Computed values

Crystal, Space group, System, Theory, Remark, Result
2H-WS2, P63/mmc, C on S's site, DD-RSH-CAM, -, "closest carbon–tungsten distance, charge state 0 2.00 Å; magnitude of the C displacement from its lattice site for defect charge 0 0.59 Å; closest carbon–tungsten distance, charge state -1 2.04 Å; magnitude of the C displacement from its lattice site for defect charge -1 0.51 Å"
Al2O3 on (0001) GaN, -, Al atom (bonded to 4 O at 1.76 to 1.85 Å; 4.8 Å into the amorphous Al2O3 from the interface at the Ga face (0001) of GaN) in a stack, PBEsol ΔSCF on HSE06 geometries, atoms' shifts narrowly missed their lab check; one small model of the interface; the glass has partly ordered; the frozen core made Al's shifts 12% off in test molecules, "Al 2p XPS peak shift towards higher binding energy from the average position inside the amorphous Al2O3 0.37 eV; Al 2p binding energy shift without final-state screening, measured from the average line inside the amorphous Al2O3 0.33 eV; screening contribution to the Al 2p binding energy shift relative to the average in the amorphous Al2O3 interior 0.04 eV"
LaRh, Cmcm, "r2SCAN cell and atomic positions, with b > c > a", r2SCAN+SOC, -, "(ρ₀λ)_a, constant mean free path 31.2 ×10⁻¹⁶ Ω m²; product of bulk resistivity and electron mean free path for current along b, with constant mean free path 41.6 ×10⁻¹⁶ Ω m²; ρλ along the c axis at constant λ 22.9 ×10⁻¹⁶ Ω m²; resistivity scaling figure of merit ρλ (constant-λ approximation, from orientation-averaged σ) 30.1 ×10⁻¹⁶ Ω m²"
amorphous InGaZnO4, -, "In atom (with a share of the trapped electrons; neighbours O at 2.01, 2.17 and 2.22 Å; nearest metal In at 2.81 Å; 2.04 Å from the defect) at an O vacancy (charge 0; the missing O was bonded to 3 In and 1 Zn; nearest metals In at 1.5 Å, In at 2.0 Å, In at 2.4 Å, Zn at 2.5 Å and Zn at 3.1 Å)", r2SCAN ΔSCF, not checked against measurements; a learned potential made the glass, ΔEB(In 3d) with respect to the pristine-film In average -0.47 eV